First-principles data

compound; case; functional; remark; ΔE_mix vs. isostructural 2D BiOBr and 2D SbOBr [meV/atom]
BiSbO2Br2; ultrathin sheet; PET-OMat-S (machine-learned potential); doubtful: the cell and its end members may not have kept one structure; -14.89
BiSb3O4Br4; ultrathin sheet; r²SCAN; doubtful: the cell and its end members may not have kept one structure; -8.293